DFT results

## Mg2C3 [C2/m]
r²SCAN results
r2SCAN high-frequency relative permittivity: 6.48

## Tl2CuVSe4 [C2], (001) surface
r2SCAN+rVV10 results
specific surface energy: 0.22 J m-2

## orthorhombic NiYGe [#62], (101) slab
RPBE results
remark: on (101), nearest to Ni
RPBE dissociative adsorption energy of CH4 (adjacent fragments): -0.27 eV

## orthorhombic ZnMg2O3 [#70]
HSE06 results
computed minimum direct band gap: 4.96 eV

## monoclinic Mg2NaCs11Ge16 [#4]
the study of doping limits (r2SCAN, against HSE06's band edges) results
Fermi-level limit for hole doping, measured upward from the top of the valence band: 1.01 eV
n-type Fermi-level limit below EC: 0.74 eV
lower of the two doping limits, each measured into the gap from its band edge: 0.74 eV

## rhombohedral Ti4InN5 [#166], (0001) slab, different surface termination
r²SCAN results
specific surface energy: 0.73 J m-2

## CaCu15ZnGa15Te32 [P1]
HSEsol results
formation energy: -0.43 eV per atom

## trigonal InSb2Se6 [#162]
r2SCAN+rVV10 results
crystal density: 5.85 g/cm3
E_hull (compound itself excluded from the hull): 57 meV per atom
cohesion energy: 3.01 eV per atom
density of states at the Fermi energy: 0.40 per eV per atom

## InBH4 [F-43m], (210) surface
DD-RSH-CAM, as a correction to r2SCAN+rVV10 results
DD-RSH-CAM ionization potential: 6.18 eV
E_vac − E_CBM (DD-RSH-CAM): 1.65 eV

## trigonal AlGa2Sc [#164]
r²SCAN results
shear modulus G: 59 GPa
modulus of elasticity: 145 GPa

## orthorhombic Al2GaP3 [#36]
r²SCAN results
shear modulus G: 52 GPa
modulus of elasticity: 131 GPa

## Ca4Fe14O25 [C2], (20-3) surface
r2SCAN+U results
remark: may be polar
specific surface energy: 1.06 J m-2